Simulation summary

1. Al2CrMnV4 (P-4m2, no. 115), 1 + 1 superlattice: vdW-DF-cx theoretical electronic band gap 0.00 eV
2. fluorite-type SnO2 (Fm-3m): MS-PBEl ΔE_f -1.35 eV/atom; vs experimental value: SnO2 (P42/mnm): formation enthalpy = -579 kJ/mol (298 K)
3. SrNiS3 (P63/mmc): GGA-PBEsol (remark: doubtful: the cell is unstable against strain in DFT) single-crystal elastic constant C11 60.36 GPa, single-crystal elastic constant C12 44.09 GPa, single-crystal elastic constant C13 39.85 GPa, single-crystal elastic constant C33 71.58 GPa, single-crystal elastic constant C44 -21.39 GPa
4. Pt2Si (I4/mmm): GGA-PBEsol (remark: doubtful: differences from other cells or methods may come from unequal k-meshes, smearings or other settings) Hill shear modulus 69.04 GPa, VRH Young's modulus 188.3 GPa, single-crystal elastic constant C13 193.1 GPa, single-crystal elastic constant C33 259.5 GPa
5. Ta5V5Ru2 (Pmmm), 1 + 1 superlattice: HSE06 hybrid DFT volume 15.1 Å3/atom
6. CoNi3S2Se2 (P-42m, no. 111), 2 + 2 superlattice: r2SCAN+rVV10 density of states within about 0.4 eV of the Fermi energy 0.679 states/eV per atom, spin polarization near E_F 27.70 %, highest spin magnetic moment among all atomic sites 1.609 μB, atomic orbital magnetic moment (most magnetic element) 0.044 μB
7. Cr2MoNi2W (Imm2, no. 44), 1 + 1 superlattice: PET-OMat-S (machine-learned potential) volume 12.6 Å3/atom
8. Ir10TaTi (Pmmm, no. 47), 1 + 1 superlattice: r2SCAN-L density of states within about 0.4 eV of the Fermi energy 0.760 states/eV per atom
9. AgCuFe2Pd4 (P4/mmm, no. 123), 1 + 1 superlattice: EAM (force field) single-crystal elastic constant C44 70.14 GPa, Hill-averaged Poisson ratio 0.370, polycrystalline P-wave velocity 4.571 km s⁻¹, v_t (polycrystal) 2.077 km s⁻¹, Debye temperature Θ_D from the average sound velocity 289.5 K
10. ordered Si0.5Ge0.5S2 (P-3m1, no. 164), 1 + 1 superlattice: DFT-LDA reciprocal of the direction-averaged inverse hole effective mass 0.488 m_e, Hill shear modulus 32.15 GPa, VRH Young's modulus 78.48 GPa, single-crystal elastic constant C11 193.1 GPa, single-crystal elastic constant C12 47.10 GPa, single-crystal elastic constant C13 12.65 GPa
11. AsCs2Cu3KP (R3m, no. 160): r2SCAN meta-GGA ΔE_f -0.34 eV/atom
12. Bi2Ga2SSe (Cm, no. 8), 1 + 1 superlattice: HSE06+D3 volume 28.7 Å3/atom
13. Fe2Ta3 (I4/mmm, no. 139): GGA-PBEsol theoretical electronic band gap 0.00 eV
14. Al4IrLu2Ni (C2/m, no. 12), 2 + 2 superlattice: GGA-PBEsol density of states within about 0.4 eV of the Fermi energy 0.493 states/eV per atom
15. Mo6Nb4TaTi (Cmmm, no. 65), 2 + 2 superlattice: r2SCAN meta-GGA volume 16.5 Å3/atom
16. CaCdO6Si2 (P4/mmm, no. 123), 1 + 1 superlattice: MACE-MPA-0 (machine-learned potential) Hill shear modulus 140.3 GPa, VRH Young's modulus 348.6 GPa, Hill-averaged Poisson ratio 0.242, polycrystalline P-wave velocity 8.757 km s⁻¹, v_t (polycrystal) 5.107 km s⁻¹, Debye temperature Θ_D from the average sound velocity 799.0 K